Computed values

CrTa4NbGe6 [P2/m] by DFT (r2SCAN) => mean distance from the Ge site to its 6 nearest neighbours 2.610 Å
monoclinic Ge₄SSeTe₂ [C2/m, monoclinic] by DFT (r2SCAN) => mean distance from the Ge site to its 6 nearest neighbours 2.872 Å